When B on Si's site at the threading edge (a-type) dislocation in SiC (space group P63mc) (4H polytype, Burgers vector 1/3⟨11-20⟩, line along [0001], glide plane (1-100), lowest core structure found, one defect per 10.1 Å of line) is calculated with DFT-r2SCAN, the distance from B to its nearest atom (in the bulk, charge -1) is 1.76 Å and the Löwdin charge of B (in the bulk, charge -1) is 0.10 e.